| Crystal | Space group | Case | Method | Remark | Result |
|---|---|---|---|---|---|
| isolated neutral Ga–Ta diatomic system | - | lowest electronic state found, head-on collision, vs. center-of-mass energy | scalar-relativistic CCSD(T) | not checked against measurements; lacks spin-orbit coupling, which matters here; less sure, as one determinant describes the pair poorly | minimum interatomic separation R_min in a collision at 1 eV 1.958 Å; minimum interatomic separation R_min in a collision at 3 eV 1.844 Å; minimum interatomic separation R_min in a collision at 10 eV 1.630 Å |
| w-Al₀.₆₇Sc₀.₃₃N with 18.8% Hf and 6.25% compensating vacancies on the cation sublattice | - | stress-free, Al₂₀Sc₁₆Hf₉N₄₈ SQS supercell, one configuration, monodomain | DFT-HSE06 | the same calculation in r2SCAN+rVV10 missed its lab check | piezoelectric charge constant d33 168.0 pm/V; piezoelectric charge constant d31 -56.1 pm/V; piezoelectric charge constant d15 -0.3 pm/V; effective piezoelectric coefficient d33,f of a clamped film along c 43.99 pm/V |
| ordered Si₀.₅Ge₀.₅ | F-43m | Si knock-on, E_recoil = 11.9 eV, single run, T = 0 K, N = 144 atoms, CN = 4 (Ge), PKA direction [-1 1 0.2], 43° off the PKA→Ge bond vector, impact parameter b = 0.5 Å to Si 3.9 Å ahead | RPBE on r²SCAN geometries | not checked against measurements | highest potential energy of any trajectory frame, referenced to the ideal crystal 8.94 eV |
| gas-phase abstraction Ni(tmeda)Cl2 + H → Ni(CH3N(CH2)CH2CH2N(CH3)CH3)Cl2 + H2 | - | tmeda: tetramethylethylenediamine | ωB97X-D3(BJ) | spin-contaminated | q_Ni (Hirshfeld, product 1) 0.20 e |
| gaseous Ir(OH)3 | - | name: trihydroxoiridium | ωB97M-V//ωB97X-D3(BJ) | not checked against measurements | vertical ionization potential 8.92 eV; adiabatic IE 8.71 eV; vertical electron affinity 0.37 eV; adiabatic electron affinity (AEA) 1.43 eV |
| free-standing single layer of 1T-SnS₂ with one adsorbed antimony atom | - | - | dielectric-dependent range-separated hybrid r²SCAN | depends on the cell's size; such values missed their lab check | charge-state transition level (0/+) referenced to the VBM 2.62 eV; charge-state transition level (0/+) under the CBM 0.96 eV; position of the +1/0 defect transition level relative to E_vac -5.40 eV |
| isolated neutral Pd–W diatomic system | - | lowest electronic state found, head-on collision, vs. center-of-mass energy | scalar-relativistic Hartree-Fock | not checked against measurements | minimum interatomic separation R_min in a collision at 300 eV 0.955 Å; minimum interatomic separation R_min in a collision at 1000 eV 0.726 Å; minimum interatomic separation R_min in a collision at 3000 eV 0.534 Å |
| polar orthorhombic (Pca21) Hf0.5Zr0.5O2 with La on 3.12% of the cation sites, Al on 3.12% of the cation sites and compensating vacancies on 1.56% of the O sites | - | stress-free, one quasi-random Hf15Zr15LaAlO63 cell, uniform polarization reversal with the polar and spacer layers swapping roles | r²SCAN+rVV10 | not checked against measurements | energy offset of the reversed-polarization state from the starting state, without dopant migration 17.6 meV per formula unit; half of the polarisation reversal 2P_s along the c-axis 47.5 μC/cm2 |
| CH₃CH₂CH₃ adspecies on the Al termination of CuAl₂(001) (theta phase) | - | - | r²SCAN+rVV10//rev-vdW-DF2 | the same calculation in rev-vdW-DF2 missed its lab check | E_ads (negative if bound) -0.27 eV; formation energy w.r.t. CH₄(g) + H₂(g) 1.24 eV |
| amorphous SiO2 with 4.1 OH per nm² | - | C atom (in C4H11OSi; bonded to 3 H and C) of the adsorbed product of the step O-H* + SiMe3(OEt) → O-SiMe2(OEt)* + CH4, coverage 0.69 per nm² | r²SCAN on r²SCAN+rVV10 geometries | one small patch, and a learned potential made the glass; the surface is metastable, as it has a lower form; the product may have lower forms | ground-state partial charge on C from Bader analysis 0.03 e; C Bader charge (core-hole state, incl. hole charge) -1.10 e; Bader electrons gained by the adsorbate upon core-hole creation (overestimates the charge transfer) 0.05 |
| gaseous AlMe2(OSiMe3)⁻ | - | doublet, anion of: dimethyl(trimethylsiloxo)aluminium | ωB97X-D3(BJ) | the ion is at best metastable | Hirshfeld spin population on the trimethylsiloxo ligand 0.08 |
| polar orthorhombic ZrO₂ (space group 29) with cation-site Ba at 6.25% and compensating O vacancies on 3.12% of the O sublattice | - | (111) thin film under +2% epitaxial strain, equal biaxial, one Zr₃₀Ba₂O₆₂ SQS supercell, single-domain, Cartesian 1 along the longest lattice vector of the polar cell, 3 along +P with fluorite as the zero of polarization | DFT (LDA) | not checked against measurements; the polar phase is strongly distorted | elastic stiffness coefficient c11 (Voigt notation) 292 GPa; elastic stiffness coefficient c22 (Voigt notation) 332 GPa; elastic stiffness coefficient c33 (Voigt notation) 338 GPa; elastic stiffness coefficient c23 (Voigt notation) 98 GPa; elastic stiffness coefficient c13 (Voigt notation) 88 GPa; elastic stiffness coefficient c12 (Voigt notation) 100 GPa |
| Si(100)-(2×1), with one H on each dimer atom | - | etch step (*Ge)(*Si)(*SiH)SiF + HF(g) → (*Si)(*SiH)SiF2 + *GeH (HF breaking the Si-Ge back bond; Ge in place of one of the site's Si neighbours), 1.18 nm² cell | ωB97M-V//r²SCAN+rVV10 with a CCSD(T) cluster correction | r2SCAN+rVV10 missed its lab check on barriers | activation energy Ea, referenced to the adsorbed state 1.79 eV; energy of the TS referenced to the separated reactants 1.46 eV; reverse barrier 2.07 eV |
| Ta | Im-3m | off-center S on Ta's site | LAK + defect scattering theory | - | residual resistivity per atomic percent in the dilute limit 7.95 μΩ cm per at.% |
| the gas-phase dissociative electron attachment e⁻ + Fe(CO)4(NCMe) → Fe(CO)4⁻ + MeCN | - | NCMe: acetonitrile | PBE0-D3(BJ)//ωB97X-D3(BJ) | not checked against measurements; the double hybrid and the other functionals disagree | thermodynamic threshold (T = 0 K) -1.25 eV |
| interstitial F at the Σ3 (112)[1-10] symmetric tilt grain boundary in fluorite CoSi2 | - | 2.89 solute atoms per nm² | DFT-r2SCAN | - | minimum F-Si internuclear distance 1.75 Å; Bader charge on the fluorine solute -0.95 e; expansion normal to the boundary relative to the clean boundary 0.01 Å |